First-principles data

With r2SCAN+rVV10, we obtain for a vacuum-separated ZrO2 (111) slab containing 5 cation layers and constructed from the monoclinic structure (space group P21/c) (relaxed in-plane lattice parameters, as-cut surface areas, clean surfaces) (remark: not checked against measurements; the k-mesh can miss a band edge) an E_vac − E_CBM(bulk) averaged over both faces of 3.04 eV.
With one-shot HSE06 on r2SCAN+rVV10 orbitals and geometries, we obtain for an isolated slab with 4 metal-atom layers built from bulk ferroelectric Pca21 HfO2 in the (101) orientation (polarized along c, with F⁻ adsorbates on the positive surface and fluorine substituted for oxygen on the negative, each at a coverage of 1 per 36 Å²) (remark: not checked against measurements; the k-mesh can miss a band edge) an electron affinity (EA) based on the bulk conduction band edge, on the face with positive polarisation charge of 1.89 eV and a bulk-based EA of the negatively polarized surface of 2.59 eV.
With HSE06 on r2SCAN+rVV10 geometries, we obtain for a vacuum-separated Hf0.5Zr0.5O2 (100) slab containing 6 cation layers and constructed from the monoclinic structure (space group P21/c) (Hf and Zr planes interleaved one by one, -1.5% applied biaxial strain, both faces bare) (remark: not checked against measurements; the k-mesh can miss a band edge) an E_vac − E_CBM(bulk) averaged over both faces of 3.02 eV.